First-principles data

strontium iron arsenide (space group I4/mmm, no. 139), Sn_As, 10% Sn substitution | DFT (PBE) (remark: doubtful) | unit-cell parameter a 4.033 angstrom | cell length c 11.36 angstrom | mean distance between the dopant and its 4 nearest neighbours 2.504 angstrom | change in cell volume per atom 1.048 %
InAlPAs (space group R3m), Zn substituting for In, under -1.5% of biaxial strain in the (0001) plane (on the ordered crystal's own axes), 1 in 7 | DFT (PBEsol) | unit-cell parameter a 4.014 angstrom | cell length c 20.16 angstrom | mean distance between the dopant and its 4 nearest neighbours 2.391 angstrom | change in cell volume per atom -0.481 %